DFT results

According to r2SCAN, SrMgBiH [No. 129] has a lowest optical phonon at the zone centre (negative if imaginary) of 66.66 cm⁻¹.
At the GAM level, ZrGeO4 (zirconium germanate) [No. 65] (+3% biaxial strain parallel to (001)) shows a lowest optical phonon at the zone centre (negative if imaginary) of 134.4 cm⁻¹, a mean electronic relative permittivity of 4.950 and a long-wavelength refractive index (mean over directions) of 2.225.